Simulation summary

## Mg3 S2 Se1 (space group P-3m1, trigonal)
time-dependent LDA results
main EELS peak energy (TDDFT): 17.3 eV

## Al1 Li1 Se2 (space group I-42d, tetragonal)
time-dependent r2SCAN results
main EELS peak energy (TDDFT): 16.4 eV

## Cl6 Cs2 Ru1 (space group Fm-3m, cubic)
time-dependent r2SCAN results
main EELS peak energy (TDDFT): 23.4 eV

## MgCr2V2S8 (space group Imm2)
time-dependent r2SCAN results
main EELS peak energy (TDDFT): 21.6 eV

## Hf3SiC (space group Cmcm)
time-dependent r2SCAN results
main EELS peak energy (TDDFT): 19.5 eV

## Y2Ir2O7 (space group Fd-3m)
time-dependent LDA results
main EELS peak energy (TDDFT): 35.4 eV

## B3 CaS
time-dependent r2SCAN results
main EELS peak energy (TDDFT): 13.2 eV

## Cu3 Fe1 S4 (space group I-42m, tetragonal)
time-dependent r2SCAN results
main EELS peak energy (TDDFT): 20.6 eV

## Fe1 Mn1 Ni1 S4 (space group Imma, orthorhombic)
time-dependent r2SCAN results
main EELS peak energy (TDDFT): 21.8 eV

## SrV4S8 (space group R3m)
time-dependent r2SCAN results
main EELS peak energy (TDDFT): 21.3 eV

## Gd1 Te3 (space group Cmcm, orthorhombic)
time-dependent r2SCAN results
main EELS peak energy (TDDFT): 16.4 eV

## orthorhombic InS (space group Pnnm)
time-dependent r2SCAN results
main EELS peak energy (TDDFT): 15.4 eV

## B1 N3 Ti6 (space group P2_1/m, monoclinic)
time-dependent r2SCAN results
main EELS peak energy (TDDFT): 21.7 eV

## Al2 As1 P1 (space group P-4m2, tetragonal)
time-dependent r2SCAN results
main EELS peak energy (TDDFT): 16.3 eV

## Si4 W3 (space group I4/mmm, tetragonal)
time-dependent r2SCAN results
main EELS peak energy (TDDFT): 22.6 eV

## Si3 Sn1 Zr2 (space group C222_1, orthorhombic)
time-dependent r2SCAN results
main EELS peak energy (TDDFT): 17.7 eV